First-principles data

DFT-PBEsol predicts that Sn2Ir2Mg (P-3m1) has a lowest optical phonon frequency at Γ (imaginary shown as negative) of 75.91 1/cm, an e-ph resistivity at room temperature (I ∥ ab) of 13.31 uOhm cm, a c-axis ρe-ph at room temperature of 19.94 uOhm cm, a λep of 0.316 and an electron MFP at room temperature of 9.533 nm.
DFT-r2SCAN predicts that NiCo3V2 (Cmmm) has a lowest optical phonon frequency at Γ (imaginary shown as negative) of 144.0 1/cm.
DFT-r2SCAN predicts that PbCdSSe (P3m1) (on the lattice of CdHgSSe) has a lowest optical phonon frequency at Γ (imaginary shown as negative) of -41.90 1/cm.
DFT-r2SCAN predicts that Ti3SeS (Cmcm) (on the lattice of Zr3SeS) has a lowest optical phonon frequency at Γ (imaginary shown as negative) of 67.64 1/cm.
DFT-r2SCAN predicts that stannite-type SnCdCu2Te4 (+1.6% uniaxial strain along [001], other dimensions held) has a lowest optical phonon frequency at Γ (imaginary shown as negative) of 45.84 1/cm.
DFT-r2SCAN predicts that Sn2Ba3O7 (Cmmm) (+1% biaxial strain in the (001) plane) has a lowest optical phonon frequency at Γ (imaginary shown as negative) of 30.65 1/cm, an ε∞ (isotropic average) of 4.070 and a n∞ (orientational average) of 2.017.
DFT-r2SCAN gives AcSCl (F-43m) (+1% biaxial strain in the (111) plane) a lowest optical phonon frequency at Γ (imaginary shown as negative) of 146.3 1/cm, an ε∞ (isotropic average) of 4.310, a n∞ (orientational average) of 2.076 and an extraordinary minus ordinary refractive index of 0.001.
DFT-PBEsol gives Co4Zr3Ge4 (Immm) a lowest optical phonon frequency at Γ (imaginary shown as negative) of 94.52 1/cm.
SevenNet-l3i5+D3(BJ) (machine-learned potential) predicts that TiHgCu2SSe3 (Cm) (+4.5% shear strain between [001] and [010]) has a lowest optical phonon frequency at Γ (imaginary shown as negative) of 28.15 1/cm.
optB86b-vdW gives B2NP (P-4m2) a lowest optical phonon frequency at Γ (imaginary shown as negative) of 409.6 1/cm.
vdW-DF3-opt2 predicts that TeS2 (R-3m) (-3% biaxial strain in the (0001) plane, other dimensions held) has a lowest optical phonon frequency at Γ (imaginary shown as negative) of 128.1 1/cm.
PET-OMat-S (machine-learned potential) predicts that PtRuMo4Nb2 (Pmmm) has a lowest optical phonon frequency at Γ (imaginary shown as negative) of 92.30 1/cm.